DFT results

CsHg₂Np₃Cl₁₂ in C2/m, #12; r2SCAN+U; magnetic moment per atom 0.56 Bohr magnetons per atom
Fe₃NiSi₄ in R3, #146; r2SCAN meta-GGA; magnetic moment per atom 0.27 Bohr magnetons per atom
NiIrB in Fdd2, #43; r2SCAN meta-GGA; magnetic moment per atom 0.12 Bohr magnetons per atom
Fe₃Pd₁₂Pt in P4/mmm, #123; r2SCAN meta-GGA; magnetic moment per atom 0.91 Bohr magnetons per atom
NiGaTeO₆ in P3̄1c, #163; r2SCAN+U; magnetic moment per atom 0.00 Bohr magnetons per atom
Pd₅Au₂Ga in I4/mmm, #139; r2SCAN meta-GGA; magnetic moment per atom 0.05 Bohr magnetons per atom
TaFe₂Pt₈ in C2/m, #12; r2SCAN meta-GGA; magnetic moment per atom 0.73 Bohr magnetons per atom
Hf2Fe12P7 in P-6; r2SCAN meta-GGA; magnetic moment per atom 0.01 Bohr magnetons per atom
Li3Y3NpTe8 in R-3m; r2SCAN+rVV10; magnetic moment per atom 0.00 Bohr magnetons per atom
RaRuTeO6 in P312; r2SCAN meta-GGA; magnetic moment per atom 0.00 Bohr magnetons per atom
Rb₂MnNp₂S₆ in C2/m, #12; r2SCAN+rVV10; magnetic moment per atom 0.00 Bohr magnetons per atom
Gd₂GeB₂O₈ in Pbcn, #60; r2SCAN meta-GGA; magnetic moment per atom 0.00 Bohr magnetons per atom